When a film of monoclinic Ni3Sn4(001) on cubic SrZrO3(100) is calculated with r²SCAN+rVV10, the shortest distance across is 2.00 Å and the interface dipole is 1.64 eV.
When Pm-3m TiIr3(111) on Pn-3m SiC2N4(111) is calculated with r²SCAN+rVV10, the shortest distance across is 2.11 Å.
When Fd-3m Pd13Te3(100) on Fm-3m SrS(100) is calculated with r²SCAN+rVV10, the shortest distance across is 2.31 Å and the interface dipole is 1.56 eV.
When P63/mmc Lu(0001) on F-43m SiC(110) is calculated with r²SCAN+rVV10, the shortest distance across is 2.20 Å and the interface dipole is -1.87 eV.